First-principles data

| crystal | space group | case | theory | result |
|---|---|---|---|---|
| 4H-silicon carbide | P6_3mc, hexagonal | oxygen-magnesium pair (O_i–Mg_Si), 4H polytype, charge -2, C1 symmetry, atom: the defect's O, with 1 C, 1 Si and 1 Mg as neighbours | DFT (r2SCAN) | ωE (stiffest axis, all other atoms clamped) 998 cm-1; single-atom vibrational frequency along the axis of intermediate stiffness with all other atoms frozen 607 cm-1; Einstein-oscillator wavenumber ν̃_E for one atom vibrating along its axis of smallest force constant in an otherwise rigid lattice 219 cm-1 |
| alpha-quartz SiO2 | P3221 | Zr on Si's site next to interstitial H, charge -1, C1 symmetry, atom: the defect's H, with 1 Si, 1 Zr and 1 O as neighbours | DFT (r2SCAN) | ωE (stiffest axis, all other atoms clamped) 1604 cm-1; single-atom vibrational frequency along the axis of intermediate stiffness with all other atoms frozen 1354 cm-1; Einstein-oscillator wavenumber ν̃_E for one atom vibrating along its axis of smallest force constant in an otherwise rigid lattice 993 cm-1 |
| diamond cubic silicon | - | hydrogen-nitrogen pair (H_i–N_Si), charge 0, C3v symmetry, atom: the defect's H, with 1 Si as neighbours | DFT (r2SCAN) | ωE (stiffest axis, all other atoms clamped) 2229 cm-1; single-atom vibrational frequency along the axis of intermediate stiffness with all other atoms frozen 572 cm-1; Einstein-oscillator wavenumber ν̃_E for one atom vibrating along its axis of smallest force constant in an otherwise rigid lattice 571 cm-1 |
| monoclinic hafnium oxide | P2_1/c, monoclinic | hydrogen-zirconium pair (H_i–Zr_Hf), charge +1, C1 symmetry, atom: the defect's H, with 1 O and 1 Hf as neighbours | DFT (r2SCAN) | ωE (stiffest axis, all other atoms clamped) 3390 cm-1; single-atom vibrational frequency along the axis of intermediate stiffness with all other atoms frozen 917 cm-1; Einstein-oscillator wavenumber ν̃_E for one atom vibrating along its axis of smallest force constant in an otherwise rigid lattice 739 cm-1 |
| β-silicon nitride | - | silicon self-interstitial, charge -1, Cs symmetry, atom: the defect's Si, with 1 N and 2 Si as neighbours | HSE06 at r2SCAN's lattice | ωE (stiffest axis, all other atoms clamped) 412 cm-1 |